First-principles data

WCl3 adsorbed on Si-terminated tetragonal WSi2(112)
functional: rev-vdW-DF2
adsorption zero-point energy difference, adsorbed minus free state: 0.02 eV
q_Bader(ads): -1.37 e
adsorbate-induced work function change, one adsorbate per 1.24 nm²: 0.57 eV
maximum harmonic vibrational wavenumber of the adsorbate: 297 cm-1

SiH₃OH adsorbed on CsCl-type RuSi(110) with Ru/Si termination
functional: rev-vdW-DF2
adsorption zero-point energy difference, adsorbed minus free state: -0.01 eV
q_Bader(ads): 0.13 e
adsorbate-induced work function change, one adsorbate per 0.97 nm²: 0.06 eV
maximum harmonic vibrational wavenumber of the adsorbate: 3659 cm-1

HCl adsorbate on a Mo/Si-terminated (110) slab of tetragonal MoSi₂
functional: rev-vdW-DF2
remark: some starts fell apart, so it may be short-lived
adsorption zero-point energy difference, adsorbed minus free state: 0.04 eV
q_Bader(ads): -0.01 e
adsorbate-induced work function change, one adsorbate per 1.25 nm²: -0.29 eV
maximum harmonic vibrational wavenumber of the adsorbate: 2626 cm-1

CH2CHCHCH2 adsorbed on Ir(111)
functional: rev-vdW-DF2
adsorption zero-point energy difference, adsorbed minus free state: 0.07 eV
q_Bader(ads): -0.14 e
adsorbate-induced work function change, one adsorbate per 1.03 nm²: -0.82 eV
maximum harmonic vibrational wavenumber of the adsorbate: 3056 cm-1

Al(MeCp)I2 adsorbed on Al/Sc-terminated Al3Sc(111)
functional: rev-vdW-DF2
adsorption zero-point energy difference, adsorbed minus free state: -0.04 eV
q_Bader(ads): -1.02 e
adsorbate-induced work function change, one adsorbate per 1.16 nm²: -0.19 eV
maximum harmonic vibrational wavenumber of the adsorbate: 3128 cm-1

adsorbed CF₂O on Rh(211)
functional: rev-vdW-DF2
remark: some starts fell apart, so it may be short-lived
adsorption zero-point energy difference, adsorbed minus free state: -0.01 eV
q_Bader(ads): -0.66 e
adsorbate-induced work function change, one adsorbate per 1.07 nm²: 0.47 eV
maximum harmonic vibrational wavenumber of the adsorbate: 1012 cm-1

cyclo[C(CH₂)CHCHCHCH] surface species on ruthenium (0001)
functional: rev-vdW-DF2
adsorption zero-point energy difference, adsorbed minus free state: -0.01 eV
q_Bader(ads): -0.46 e
adsorbate-induced work function change, one adsorbate per 1.02 nm²: -0.84 eV
maximum harmonic vibrational wavenumber of the adsorbate: 3099 cm-1

N₂* on Al-terminated RuAl(100)
functional: rev-vdW-DF2
adsorption zero-point energy difference, adsorbed minus free state: 0.07 eV
q_Bader(ads): -2.34 e
adsorbate-induced work function change, one adsorbate per 1.07 nm²: 0.22 eV
maximum harmonic vibrational wavenumber of the adsorbate: 998 cm-1

H₂O* on Si-terminated NiSi₂(111)
functional: rev-vdW-DF2
adsorption zero-point energy difference, adsorbed minus free state: 0.07 eV
q_Bader(ads): -0.02 e
adsorbate-induced work function change, one adsorbate per 1.15 nm²: -0.45 eV
maximum harmonic vibrational wavenumber of the adsorbate: 3535 cm-1

Co(CO)₃(NO) adsorbed on the Al/Co termination of CoAl(110)
functional: rev-vdW-DF2
remark: some starts fell apart, so it may be short-lived
adsorption zero-point energy difference, adsorbed minus free state: -0.05 eV
q_Bader(ads): -2.07 e
adsorbate-induced work function change, one adsorbate per 0.91 nm²: 0.64 eV
maximum harmonic vibrational wavenumber of the adsorbate: 2020 cm-1

Si-terminated HfSi(210) (lattice constants b < c < a) with adsorbed C₂H₂
functional: rev-vdW-DF2
adsorption zero-point energy difference, adsorbed minus free state: 0.08 eV
q_Bader(ads): -1.87 e
adsorbate-induced work function change, one adsorbate per 1.07 nm²: -0.30 eV
maximum harmonic vibrational wavenumber of the adsorbate: 3007 cm-1

CH₃OH/ε-TaN(101̄1) (N-terminated surface)
functional: rev-vdW-DF2
adsorption zero-point energy difference, adsorbed minus free state: 0.06 eV
q_Bader(ads): 0.01 e
adsorbate-induced work function change, one adsorbate per 1.12 nm²: -0.71 eV
maximum harmonic vibrational wavenumber of the adsorbate: 3343 cm-1

PH₃ adsorbate on Si-terminated RhSi(011) with the MnP structure (lattice axes b < a < c)
functional: rev-vdW-DF2
adsorption zero-point energy difference, adsorbed minus free state: 0.1 eV
q_Bader(ads): 0.16 e
adsorbate-induced work function change, one adsorbate per 1.58 nm²: -0.30 eV
maximum harmonic vibrational wavenumber of the adsorbate: 2339 cm-1

SiClF3 adsorbed on Si-terminated ZrSi2(021) (axes c < a < b)
functional: rev-vdW-DF2
adsorption zero-point energy difference, adsorbed minus free state: 0.02 eV
q_Bader(ads): -0.06 e
adsorbate-induced work function change, one adsorbate per 0.92 nm²: 0.02 eV
maximum harmonic vibrational wavenumber of the adsorbate: 962 cm-1

SiH3OCH(CH2N(CH3)2)(CH3) adsorbed on Ni/Si-terminated NiSi(010) (axes b < a < c)
functional: rev-vdW-DF2
adsorption zero-point energy difference, adsorbed minus free state: -0.03 eV
q_Bader(ads): -0.29 e
adsorbate-induced work function change, one adsorbate per 1.16 nm²: -1.74 eV
maximum harmonic vibrational wavenumber of the adsorbate: 3026 cm-1

Al(CH3CH(CH2)CH3)2I adsorbed on Al-terminated Al3Ta(110)
functional: rev-vdW-DF2
remark: some starts fell apart, so it may be short-lived
adsorption zero-point energy difference, adsorbed minus free state: 0 eV
q_Bader(ads): -0.77 e
adsorbate-induced work function change, one adsorbate per 1.86 nm²: -0.04 eV
maximum harmonic vibrational wavenumber of the adsorbate: 3001 cm-1

AlH(CH₃)₂* on Al-terminated Al₃Ti(110)
functional: rev-vdW-DF2
remark: some starts fell apart, so it may be short-lived
adsorption zero-point energy difference, adsorbed minus free state: 0.05 eV
q_Bader(ads): -1.11 e
adsorbate-induced work function change, one adsorbate per 1.4 nm²: -0.07 eV
maximum harmonic vibrational wavenumber of the adsorbate: 3004 cm-1

adsorbed N₂ on Cu(111)
functional: rev-vdW-DF2
adsorption zero-point energy difference, adsorbed minus free state: 0.02 eV
q_Bader(ads): -0.02 e
adsorbate-induced work function change, one adsorbate per 0.9 nm²: -0.05 eV
maximum harmonic vibrational wavenumber of the adsorbate: 2346 cm-1

TaBr₅* on Si-terminated TaSi₂(101̄2)
functional: rev-vdW-DF2
remark: some starts fell apart, so it may be short-lived
adsorption zero-point energy difference, adsorbed minus free state: 0.02 eV
q_Bader(ads): -1.09 e
adsorbate-induced work function change, one adsorbate per 1.53 nm²: 0.42 eV
maximum harmonic vibrational wavenumber of the adsorbate: 192 cm-1

SiF3I adsorbed on Si-terminated C54-TiSi2(111)
functional: rev-vdW-DF2
adsorption zero-point energy difference, adsorbed minus free state: 0.02 eV
q_Bader(ads): -0.04 e
adsorbate-induced work function change, one adsorbate per 1.36 nm²: 0.04 eV
maximum harmonic vibrational wavenumber of the adsorbate: 944 cm-1

H2 adsorbed on Si-terminated TiSi(210) (axes b < c < a)
functional: rev-vdW-DF2
adsorption zero-point energy difference, adsorbed minus free state: 0.13 eV
q_Bader(ads): -0.08 e
adsorbate-induced work function change, one adsorbate per 0.97 nm²: -0.14 eV
maximum harmonic vibrational wavenumber of the adsorbate: 3514 cm-1

Zn(ads) on W(110)
functional: rev-vdW-DF2
adsorption zero-point energy difference, adsorbed minus free state: 0.02 eV
q_Bader(ads): -0.02 e
adsorbate-induced work function change, one adsorbate per 1.14 nm²: -0.24 eV
maximum harmonic vibrational wavenumber of the adsorbate: 156 cm-1

Al(CH3CH(CH2)CH3)2I adsorbed on Al-terminated γ-TiAl(110)
functional: rev-vdW-DF2
remark: some starts fell apart, so it may be short-lived
adsorption zero-point energy difference, adsorbed minus free state: -0.01 eV
q_Bader(ads): -0.97 e
adsorbate-induced work function change, one adsorbate per 1.83 nm²: -0.01 eV
maximum harmonic vibrational wavenumber of the adsorbate: 3002 cm-1

adsorbed Si(CH₃)₃(OH) on Mo(110)
functional: rev-vdW-DF2
adsorption zero-point energy difference, adsorbed minus free state: 0.01 eV
q_Bader(ads): -0.05 e
adsorbate-induced work function change, one adsorbate per 1.12 nm²: -0.98 eV
maximum harmonic vibrational wavenumber of the adsorbate: 3494 cm-1